- hexagonal As3 H1 Mo3 Na4 (space group P6_3/m, No. 176): a learned potential, on a structure that the potential relaxed and DFT didn't volume by a learned potential, on a structure that it relaxed and DFT didn't 19.34 Å³ per atom, formation energy by a learned potential, on a structure that it relaxed and DFT didn't -0.282 eV per atom, energy above rivals by a learned potential, on a structure that it relaxed and DFT didn't 83 meV per atom
- monoclinic Ga1 I1 O6 Zn1 (space group P2, No. 3): a learned potential, on a structure that the potential relaxed and DFT didn't volume by a learned potential, on a structure that it relaxed and DFT didn't 10.53 Å³ per atom, formation energy by a learned potential, on a structure that it relaxed and DFT didn't -1.205 eV per atom, energy above rivals by a learned potential, on a structure that it relaxed and DFT didn't 7 meV per atom
- SrZr2O2 (space group R-3m): a learned potential, on a structure that the potential relaxed and DFT didn't volume by a learned potential, on a structure that it relaxed and DFT didn't 15.79 Å³ per atom, formation energy by a learned potential, on a structure that it relaxed and DFT didn't -2.313 eV per atom, energy above rivals by a learned potential, on a structure that it relaxed and DFT didn't 149 meV per atom
- orthorhombic Ca2 Li1 S4 Y1 (space group Cmmm, No. 65): a learned potential, on a structure that the potential relaxed and DFT didn't volume by a learned potential, on a structure that it relaxed and DFT didn't 21.68 Å³ per atom, formation energy by a learned potential, on a structure that it relaxed and DFT didn't -2.302 eV per atom, energy above rivals by a learned potential, on a structure that it relaxed and DFT didn't 13 meV per atom
- tetragonal Al4 Ba1 Cu9 (space group I4/mcm, No. 140): a learned potential, on a structure that the potential relaxed and DFT didn't volume by a learned potential, on a structure that it relaxed and DFT didn't 15.03 Å³ per atom, formation energy by a learned potential, on a structure that it relaxed and DFT didn't -0.175 eV per atom, energy above rivals by a learned potential, on a structure that it relaxed and DFT didn't 36 meV per atom
- cubic Cu4 Li1 Sb1 (space group F-43m, No. 216): a learned potential, on a structure that the potential relaxed and DFT didn't volume by a learned potential, on a structure that it relaxed and DFT didn't 13.94 Å³ per atom, formation energy by a learned potential, on a structure that it relaxed and DFT didn't -0.136 eV per atom, energy above rivals by a learned potential, on a structure that it relaxed and DFT didn't 50 meV per atom
- tetragonal C1 Nb2 (space group I4_1/amd, No. 141): a learned potential, on a structure that the potential relaxed and DFT didn't volume by a learned potential, on a structure that it relaxed and DFT didn't 14.14 Å³ per atom, formation energy by a learned potential, on a structure that it relaxed and DFT didn't -0.480 eV per atom, energy above rivals by a learned potential, on a structure that it relaxed and DFT didn't 130 meV per atom [lab value: C1 Nb2 (phase not stated): formation enthalpy = -45.4 kcal/mol (298 K)]
- Na2Zr7N10 (space group C2/m): a learned potential, on a structure that the potential relaxed and DFT didn't volume by a learned potential, on a structure that it relaxed and DFT didn't 13.79 Å³ per atom, formation energy by a learned potential, on a structure that it relaxed and DFT didn't -1.512 eV per atom, energy above rivals by a learned potential, on a structure that it relaxed and DFT didn't 58 meV per atom